{"formula": "HfPt₂ (112)", "sg": "#139", "xc": "r2SCAN", "electron work function [eV]": 4.48}
{"formula": "YAlO3", "sg": "P63cm", "xc": "r2SCAN", "enthalpy of formation [eV/atom]": -3.54, "lab value": "YAlO3 (perovskite, Pnma): formation enthalpy -1813.4 kJ/mol (298 K)"}
{"formula": "Cs₂Zn₂HfSeS₄", "sg": "#15", "xc": "r2SCAN", "magnetization M [μB per atom]": 0.00}
{"formula": "Ni₄Zn₃Ge (211)", "sg": "#229", "case": "non-spin-polarized", "xc": "r2SCAN", "electron work function [eV]": 4.63}
{"formula": "MnSnAs2", "sg": "I-42d", "xc": "HSE06+D3", "volume per atom [Å³ per atom]": 25.6}
{"formula": "CuAlSn₂As₄ (111)", "sg": "#121", "xc": "r2SCAN", "γ_surf [J m⁻²]": 0.79}
{"formula": "CaLaAlGeTe₂", "sg": "#166", "xc": "r²SCAN+rVV10", "density [g/cm³]": 4.89, "energy of cohesion [eV/atom]": 4.40}
{"formula": "RbKLi₂Mn₄As₄", "sg": "#8", "xc": "r2SCAN", "density [g/cm³]": 3.88, "decomposition energy ΔEd (compound minus competing phases) [meV atom⁻¹]": 72, "energy of cohesion [eV/atom]": 3.05}